First-principles data

Ti substituting for Al at the Σ3 (112)[1-10] symmetric tilt grain boundary in CsCl-type RhAl (most stable site, one solute atom per 0.87 nm²) was studied in r2SCAN meta-GGA, where its d_min(Ti-Rh) at the Ti solute equals 2.53 Å, its d_min(Ti-Al) at the Ti solute equals 2.95 Å, its QTAIM charge of the Ti solute equals 1.54 e and its Ti solute Voronoi volume equals 13.5 Å3. Within r2SCAN meta-GGA, Rh (fcc) sigma-3 (111)[1-10] symmetric tilt grain boundary containing Ti (preferred segregation site, areal solute density 1/0.75 nm⁻²) is found to have a d_min(Ti-Rh) at the Ti solute of 2.66 Å, a QTAIM charge of the Ti solute of 1.55 e and a Ti solute Voronoi volume of 13.5 Å3.